Calculations on HfZrSi2O8 (I-4m2, no. 119) (+2% biaxial strain in the (110) plane) with MACE-MPA-0 (machine-learned potential) yield an energy relative to the unstrained cell of 8.700 meV/atom and a mean in-plane stress, positive in tension of 6.185 GPa.
Calculations on the beryllium sulfide BeS2 (Cccm, no. 66) with r2SCAN meta-GGA yield a bulk modulus of 41 GPa.